DFT results

Compound & System & Theory & Remark & Splitting between the two highest valence bands at K [meV] & Interlayer electrostatic potential difference (top minus bottom, averaged over each layer's atoms) [mV] \\
\hline
SMoSe/SeMoS bilayer of Janus MoSSe in the AbA BcB configuration & under 2 GPa of vertical compressive stress, atomic planes lettered upward, capitals mark anions & rev-vdW-DF2 with spin-orbit coupling & not checked against measurements & 77 & -57.4 \\
bilayer of H-WSTe (S-W-Te from the bottom) on H-WSTe (Te-W-S from the bottom) in AbA BcB stacking & sites labeled bottom to top, uppercase for anions and lowercase for cations & HSE06 on r2SCAN+rVV10 geometries & not checked against measurements & 71 & -70.2 \\